At the HSE06@PBE level, ordered Hf0.5Zr0.5O2 (Cmmm, no. 65) shows a calculated VBM–CBM gap of 5.54 eV.